DFT results

N substituting for O, with F added, near the a-SiO2/a-InGaZnO4 interface, z = 6.5 Å into amorphous InGaZnO4, with z = 0 at interface 1
functional: TASK
remark: one site in one model; a metastable level in HSE06; the glass itself may hold the carrier; includes a wider rearrangement of the stack; an unsure charge correction; its depth differs with its charge; the same calculation in HSE06 missed its lab check
transition level above valence band of amorphous InGaZnO4 (+2/+1): 0.79 eV